First-principles data

r2SCAN run on MgFe2Pt9 (P4/mmm, no. 123) finished: mean Mg Bader volume = 4.9 Å³, mean Fe Bader volume = 9.5 Å³, mean Pt Bader volume = 17.1 Å³
HSE06 run on RbNa2Cu3As2 (R-3m, no. 166) finished: computed energy gap = 1.21 eV
r2SCAN run on Sr2PtCuIn4 (Amm2) finished: ε_1 at 633 nm = -2.6, optical dielectric constant (imaginary part, 633 nm) = 17
r2SCAN run on ZnTeO4 (C2/c) finished: V/N = 13.3 Å³ per atom
r2SCAN run on YCu2ZnGa (Imm2) finished: second-order elastic constant C44 = 42.8 GPa, second-order elastic constant C55 = 39.5 GPa, second-order elastic constant C66 = 33.4 GPa
r2SCAN run on Pt2CuAu6 (C2/m, no. 12) finished: CIE L* = 82, CIELAB red-green coordinate a* = 0.00, CIE 1976 b* coordinate = 5, C* = 5
r2SCAN run on LaCuGeN (P4/nmm, no. 129) finished: N_5d(E_F) of La in states/(eV·La atom) = 0.23, N_4f(E_F) of La in states/(eV·La atom) = 0.061, N_3d(E_F) of Cu in states/(eV·Cu atom) = 0.10, N_4s(E_F) of Ge in states/(eV·Ge atom) = 0.031, N_4p(E_F) of Ge in states/(eV·Ge atom) = 0.27, N_2p(E_F) of N in states/(eV·N atom) = 0.080
r2SCAN run on YScRhIr (F-43m, no. 216) finished: compression modulus = 144 GPa